{"formula": "Ta2WMo3", "sg": "Amm2", "case": "+4.5% shear strain between [001] and [100]", "xc": "r2SCAN meta-GGA", "mean nearest-neighbor separation [angstrom]": 2.666, "minimum distance from Ta to its nearest neighbors [angstrom]": 2.717, "d_max from Ta to its first coordination shell [angstrom]": 2.847}
{"formula": "calcium hydride chloride", "sg": "P4/nmm", "case": "on the lattice of SrHCl", "xc": "DFT (PBE)", "mean nearest-neighbor separation [angstrom]": 2.662, "average distance from the Ca site to its 4 nearest neighbors [angstrom]": 2.436}
{"formula": "Pt3Al3BC", "sg": "Amm2", "case": "on the lattice of Pt3In3BC", "xc": "DFT (PBE)", "mean nearest-neighbor separation [angstrom]": 2.285, "average first-shell bond length around the Al site [angstrom]": 2.995}
{"formula": "zinc metasilicate", "sg": "C2/m", "case": "+3% uniaxial strain along [010], other dimensions held", "xc": "DFT (PBE)", "mean nearest-neighbor separation [angstrom]": 1.779, "minimum distance from Si to its nearest neighbors [angstrom]": 1.671, "d_max from Si to its first coordination shell [angstrom]": 2.025}
{"formula": "Cd5S2Se2Te", "sg": "I-4m2", "case": "-4.5% uniaxial strain along [001], other dimensions held", "xc": "DFT (PBEsol)", "mean nearest-neighbor separation [angstrom]": 2.565, "minimum distance from Se to its nearest neighbors [angstrom]": 2.596, "d_max from Se to its first coordination shell [angstrom]": 2.598}
{"formula": "Pb2Ge2Se3Te3", "sg": "Cm", "case": "+3% biaxial strain in the (001) plane, other dimensions held", "xc": "rVV10", "mean nearest-neighbor separation [angstrom]": 2.841, "minimum distance from Te to its nearest neighbors [angstrom]": 2.783, "d_max from Te to its first coordination shell [angstrom]": 3.788}
{"formula": "zinc-blende SnGe", "case": "+3% biaxial strain in the (001) plane, other dimensions held", "xc": "DFT (PBEsol)", "mean nearest-neighbor separation [angstrom]": 2.698, "minimum distance from Sn to its nearest neighbors [angstrom]": 2.698, "d_max from Sn to its first coordination shell [angstrom]": 2.698}
{"formula": "InAl2Bi3", "sg": "P3m1", "case": "on the lattice of InAl2Sb3", "xc": "DFT (PBEsol)", "mean nearest-neighbor separation [angstrom]": 2.692, "average distance from the Bi site to its 4 nearest neighbors [angstrom]": 2.723}